- O dangling bond with a single Ge back-bond near the GeO2/Ge(110) interface, at a depth of 1.6 Å in amorphous GeO2 from interface 1: DFT-HSE06 (remark: one site in one model; the defect moves or rebonds away from this site; a nearby site is lower; a lower state of another sort isn't counted; its rebonding leaves an atom further out short of a bond; this method missed its lab check) transition level above valence band of Ge (0/-1) 0.54 eV, transition level below conduction band of Ge (0/-1) 0.13 eV, transition level above valence band of amorphous GeO2 (0/-1) 3.76 eV, transition level below conduction band of amorphous GeO2 (0/-1) 1.43 eV